Calculated properties

At the LAK on r2SCAN geometries level, an O atom (bonded to 3 Ga at 1.87 to 2.15 Å) in a-InGaO (In:Ga = 1:5) (quenched structure 7, no defects) (remark: such values missed their lab check; a learned potential made the glass) shows a quadrupole coupling C_Q of ¹⁷O of 2.90 MHz.
According to ωB97M-V/C-PCM//B3LYP-D4, the Si-Si cleavage reaction between F⁻(aq) and the Si(SiH$_3$)(OH)$_2$-SiH$_3$ cluster model of silicon (6 extra explicit H2O, [etchant] = 1 M, associative pathway) (remark: this method missed its lab check; the change with temperature is unreliable) has a log10 of the Eyring rate per bond in s⁻¹ (80 °C, 1 mol/L of etchant) of 6.6.
According to r2SCAN ΔSCF on HSE06 geometries, a Si atom (bonded to 1 H at 1.70 Å and 4 Si at 2.35 to 2.54 Å; bonded to the added H; 0.9 Å into the Si from the interface) at interstitial H (charge -1; 1.9 Å into the Si from the interface) in a stack of pseudomorphic Si/Si$_{0.75}$Ge$_{0.25}$(001) (remark: atoms' shifts narrowly missed their lab check; one small model of the interface; the frozen core made Si's shifts 12% too large in test molecules) has a core-level Si 2p binding-energy shift (relative to the same atom without the defect) of -0.43 eV.
According to RPBE-D3//r2SCAN+rVV10, EtOH adsorbed on AlN(10-10), with one F on each top Al and one H on each top N (coverage 1.08 per nm², intact) (remark: not checked against measurements) has an adsorption energy (negative if bound) of -0.75 eV.
According to harmonic transition-state theory on rev-vdW-DF2, splitting of BH$_2$OC(CH$_3$)(CHC(CH$_3$)(O))* on Rh(100) into co-product adsorbates acetylacetonate (acac*) and BH$_2$* (acac: acetylacetonate) (remark: this method missed its lab check on barriers; further bonds break past the saddle) has a log10 of the backward rate constant in s⁻¹ (300 °C, per site at unit coverages) of 0.8 and a log10 of the reaction probability per collision from the gas (300 °C) of 0.0.
According to r2SCAN on HSE06 geometries, F on O's site next to Y on Hf's site in HfO2 (Pca21) (charge -1, spin 1/2, on the O site with 3 Hf at a mean 2.10 Å, about C1 symmetry, nucleus: Y with 7 O at 2.14 to 2.91 Å and 1 F at 2.36 Å, part of the defect, 3.88 Å from the atom with the most spin) (remark: this charge is never the stable one; the electron may be partly the host's own) has a net spin on the atom (in its Voronoi cell) of 0.002 electrons.
According to DD-PBE0 on HSE06 geometries, W on C's site in C (Fd-3m) (charge -1, spin 1/2, about D2d symmetry, nucleus: W with 12 C at 1.86 to 2.60 Å, part of the defect and with the most spin) has a net spin on the atom (in its Voronoi cell) of 0.643 electrons.
According to HSE06, Cl on C's site next to P on C's site in 4H-SiC (P63mc) (4H polytype, charge -1, spin 1/2, on the hexagonal site of C and the quasi-cubic site of C, about C1 symmetry, nucleus: Si with 4 C at 1.88 to 1.89 Å, 2.68 Å from the atom with the most spin) (remark: probably depends on the cell's size; rough, as it's sensitive to the k-mesh; the isotropic part lacks core polarization) has an isotropic ²⁹Si hyperfine coupling a of -37.9 MHz and an axial ²⁹Si hyperfine coupling b (A∥ = a + 2b) of -1.80 MHz.
According to r2SCAN+rVV10//rev-vdW-DF2, SiH(CH$_3$)$_3$(ads) → Si(CH$_3$)$_3$(ads) + H(ads) on Mo(110) at an O precoverage of 10.7 nm⁻² (cell cross-section 1.12 nm^2) (remark: the same calculation in rev-vdW-DF2 missed its lab check on clean surfaces' barriers; the layer has a lower arrangement that the search missed; the barrier may be too high, as the path starts above the reactants' lowest state; the saddle has no imaginary mode on a rigid slab; the clean surface's value is doubtful; it binds differently on the clean surface) has an energy of the transition state less that on the clean surface, both relative to the gas of 0.02 eV.
At the r2SCAN molecular dynamics level, the recoil ejection of B from the surface of free monolayer of h-BN (25° off-normal (outward) kick at a random open azimuth to the topmost B with 3 B-N bonds to the surface, 21.0 eV, one trajectory, 4.06 nm² cell, 0 K) shows a rise of the B (at 38.08 fs) of 3.52 Å and a rise of the B (at 50.62 fs) of 4.05 Å.
At the rev-vdW-DF2 level, Ir(hfac)(CO)$_2$* → Ir(CF$_3$C(O)CC(CF$_3$)O)(CO)$_2$* + H* on Ir(111) + 7.4 Si/nm² (1.61 nm² cell, hfac: hexafluoroacetylacetonate) (remark: the surface itself rearranges) shows a C-H distance in the transition state (breaking bond) of 1.81 Å, a magnitude of the transition state's imaginary frequency (rigid slab) of 1287 cm-1, a net Bader charge on the adsorbate in the transition state of -2.76 e and a zero-point correction to the forward barrier of -0.22 eV.
According to ωB97X-D3(BJ), the gas-phase protolysis TaH2(NH2)Cp2 + NH3 → TaH(NH2)2Cp2 + H2 has a reaction entropy at 298 K and 1 bar of -31.1 J/(mol K) and a zero-point contribution to the reaction enthalpy of -15.4 kJ/mol.
According to r2SCAN molecular dynamics, the recoil ejection of N from the surface of Cl-covered GaN(0001), θ = 0.75 per top Ga atom (individual trajectory of nitrogen recoiling perpendicularly outward from 2.76 Å below the slab's highest atom, initial kinetic energy 12.44 eV, 4 N–Ga bonds to the surface, 0 K, 1.05 nm² cell) has a force pulling the N back (at 49.71 fs) of -0.22 eV/Å, a force pulling the N back (at 64.56 fs) of -0.07 eV/Å, a force pulling the N back (at 76.51 fs) of -0.03 eV/Å and a force pulling the N back (at 90.89 fs) of 0.06 eV/Å.
At the r²SCAN level, the Ga-Cr pair (Ga$_{Si}$–Cr$_{i}$) in c-silicon (most favourable atomic arrangement for each defect charge) shows a lowest principal value of the elastic dipole (positive if it expands the crystal) (charge +1, Fermi level at the valence band top) of 3.3 eV, a middle principal value of the elastic dipole (positive if it expands the crystal) (charge +1, Fermi level at the valence band top) of 5.8 eV and a highest principal value of the elastic dipole (positive if it expands the crystal) (charge +1, Fermi level at the valence band top) of 8.4 eV.
At the HSE06 level, a Si vacancy near the interface of SiO2 on 4H-SiC(1-100) (0.2 Å into the 4H-SiC from interface 2, at a site bonded to 3 C + 1 O) (remark: one site in one model) shows a net spin moment (charge state -2) of 2 μB, a shortest distance across the vacancy, C-C (charge state -2) of 3.27 Å and a largest Hirshfeld spin of one atom, on C (charge state -2) of 0.58 μB.
At the rev-vdW-DF2 level, the band of the antisymmetric N-C stretch of CH3 bonded to N (3 modes per cell) at the reacting site after the step La-O-H* + Hf(NMe2)4 → La-O-Hf(NMe2)3* + HNMe2 (earlier: LaCp3 binds at O-H and loses Cp as CpH, then H2O replaces the grafted group's Cp with OH, releasing CpH (twice)) on α-cristobalite SiO2(101) with 4.9 single silanols per nm² (1.6 nm² cell) (remark: such values missed their lab check in r2SCAN+rVV10; other bonds also changed, which the equation doesn't show; the product may have lower forms) shows a harmonic wavenumber (intensity-weighted mean) of 1142 cm-1.
According to r2SCAN-D4/SMD//B3LYP-D4 with 12 explicit outer waters, the aqueous half-reaction [WO$_2$Cl$_2$(OH)(H$_2$O)]⁻ + H⁺ + e⁻ → [WOCl$_2$(OH)$_2$(H$_2$O)]⁻ (remark: the method's mean absolute error on like measurements is 0.30 V) has a standard reduction potential vs SHE of -0.45 V.
According to LAK with a full core hole on r2SCAN geometries, an O atom (of a hydroxyl; neighbours Ga at 1.89 Å (which has 4 O), Ga at 1.89 Å (4 O); H at 0.973 Å; 0.97 Å from the defect) at interstitial H (charge +1; as a hydroxyl; nearest metals Ga at 2.4 Å, Ga at 2.4 Å, Ga at 2.8 Å, Ga at 3.0 Å and Ga at 3.1 Å) in a-GaZnO (Ga:Zn = 5:1) (remark: such values missed their lab check; a learned potential made the glass) has a shift of the onset of the O K-edge absorption (relative to the same atom without the defect) of 2.46 eV and a shift of the centroid of the O K-edge absorption (relative to the same atom without the defect) of 0.73 eV.
At the PBEsol on HSE06 geometries level, Hf on Zr's site next to Ti on Zr's site in monoclinic ZrO2 (P21/c) (charge -2, spin 1, about C1 symmetry, nucleus: O with 2 Zr at 2.11 to 2.20 Å, 1 Hf at 2.12 Å and 1 Ti at 2.31 Å, 2.31 Å from the atom with the most spin) shows an isotropic ¹⁷O hyperfine coupling a of 1.83 MHz, an axial ¹⁷O hyperfine coupling b (A∥ = a + 2b) of 0.53 MHz, a quadrupole coupling eQVzz/h of ¹⁷O of -0.96 MHz and a net spin on the atom (in its Voronoi cell) of 0.025 electrons.
At the RPBE//r2SCAN+rVV10 level, the reaction HBr(g) → Br(surface) + 1/2 H2(g) on bare ZrN(100) following bromine adsorption, 9.5 × 10¹⁴ cm⁻² Br added (0.84 nm^2 surface supercell) (remark: not checked against measurements) shows a mean reaction energy (from zero up to this coverage) of -1.11 eV.
At the RPBE on rescaled r2SCAN geometries level, a B interstitial (B$_{i}$) in tungsten (#223) (lowest-energy site, B coordinated by 7 W, relative to α-rhombohedral B) (remark: the same calculation in r2SCAN missed its lab check on heats of solution) shows a solution energy (without zero-point energy) of 1.74 eV.
According to PBE0-D3(BJ)/SMD//B3LYP-D4, the aqueous cleavage of the Si-O bond of Si-OH at a corner of the cage Si4O6, whose other corners bear H (a cluster model of SiO2) by OH⁻ (3 extra explicit H2O, [etchant] = 1 M, associative pathway) (remark: this method missed its lab check) has a Gibbs energy of the reactant complex relative to the separated reactants (25 °C) of -34.7 kJ/mol, a Gibbs energy of the first transition state relative to the separated reactants (Si-O forms and 2 H transfers, 25 °C) of 29.1 kJ/mol, a Gibbs energy of the first intermediate relative to the separated reactants (adduct, 25 °C) of -20.7 kJ/mol, a Gibbs energy of the second transition state relative to the separated reactants (Si-O forms and 2 H transfers, 25 °C) of 28.2 kJ/mol, a Gibbs energy of the second intermediate relative to the separated reactants (adduct, 25 °C) of 1.2 kJ/mol and a Gibbs energy of the third transition state relative to the separated reactants (Si-O breaks, 25 °C) of 3.7 kJ/mol.
According to PBEsol, titanium trialuminide (#139) (D0₂₂-type, tensile strain along [001] with all other stress components relaxed) (remark: not checked against measurements; in r2SCAN an instability sets in before the peak) has an engineering tensile strain at the peak stress of 27.5 %.
At the r2SCAN ΔSCF on r2SCAN+rVV10 geometries level, an O atom (in C5HF4O2; bonded to C, and to 3 Ti of the surface; one of 2 alike) of reacted hexafluoroacetylacetone (enol) (split into C5HF4O2 (on Ti), 2 × F (on Ti) and H (on Ti)) on uncovered (0001) face of titanium (surface coverage 0.84 nm⁻²) (remark: not checked against measurements; other products may be lower) shows a core-level O 1s binding-energy shift (relative to O bonded to C in gaseous Hhfac, after adding the adsorbate-free surface's work function) of -1.65 eV, an initial-state part of the O 1s shift (relative to O bonded to C in gaseous Hhfac, after adding the adsorbate-free surface's work function) of 0.98 eV and a final-state (screening) part of the O 1s shift (relative to O bonded to C in gaseous Hhfac, after adding the adsorbate-free surface's work function) of -2.63 eV.